First-principles data

Task: estimate the N12 result for a neutral O-site vacancy (next to 2 Ta) in K4Ta3NbO12 [Im-3m, cubic] (40-atom cell).
Answer: net spin moment of the cell 0.060 μB and largest spin moment on one atom 0.005 μB

Q: What does GGA-PBEsol give for Li substituting for Ni (6-fold site) in Ni2Mo3O8 [P63mc] (1 in 4)?
A: The net spin moment of the cell is 6.973 μB.

Q: What does HSE give for an Au-for-Mn substitution in MnHg3Se4 [P-43m, cubic] (1 in 4)?
A: The net spin moment of the cell is 14 μB and the largest spin moment on one atom is 4.453 μB.

Q: What does GGA-PBEsol give for a Ba-for-Cs substitution in Cs2PtF4Cl2 [I4/mmm, tetragonal] (1 in 8) (remark: doubtful)?
A: The net spin moment of the cell is 0.331 μB and the largest spin moment on one atom is 0.035 μB.

Q: What does HLE16 give for Sb substituting for S (6-fold site) in Mg6ZrS8 [I4/mmm] (1 in 16) (remark: doubtful)?
A: The net spin moment of the cell is 0.998 μB.

Q: What does r2SCAN+rVV10 give for a neutral Ru-on-Co antisite defect (next to 9 Co and 3 Ni) in RuCo2Ni [P3m1, trigonal] (36-atom cell) (remark: doubtful)?
A: The net spin moment of the cell is 38.48 μB.

Q: What does AM05 give for a Rh-for-Pt substitution in Cu3Au-type PtNi3 (1 in 8) (remark: doubtful)?
A: The net spin moment of the cell is 19.17 μB.

Task: estimate the r²SCAN result for a P-for-O substitution in Li5AuO4 [C2/m, monoclinic] (1 in 16).
Answer: net spin moment of the cell 1 μB and largest spin moment on one atom 0.407 μB